First-principles data

Calculations on Ge2SiS6 (Ibam) with r2SCAN, without spin-orbit coupling, over all directions yield an electron effective mass of 0.77 m_e.